DFT results

When the reaction RuF5* + H* → RuF4* + HF* on Ru(0001) is calculated with optB88-vdW//rev-vdW-DF2 (remark: this method puts whole depositions too far uphill), the reaction energy relative to isolated adsorbed species, without coadsorbate interactions is 0.36 eV.